Calculated properties

At the DFT-LDA level, In4BAs2PSb2 (space group Cm, #8) (-2.4% biaxial strain in the (001) plane, other dimensions held) shows an energy relative to the unstrained cell of 14.31 meV/atom and a mean in-plane stress, positive in tension of -3.895 GPa.